non-crystalline SiOCN with 11 atom % H (represented by Si40O40N18C10H14), reaction Si-O + HCl → Si-Cl + H-O of one molecule with one Si-O bond, transition state of the attack on Si with 3 O and 1 N neighbours, at one 1.62 Å bond chosen for a low-lying TS, the departing O joined to 2 Si at 111° to the bond | r2SCAN+rVV10 (remark: the glass is a bond-switching model; the attacked bond doesn't fully break) | distance from the attacked Si to the leaving O 1.83 Å | distance from the attacked Si to the molecule's Cl 2.22 Å | distance from the molecule's Cl to the transferred H 2.07 Å | distance from the leaving O to the transferred H 0.98 Å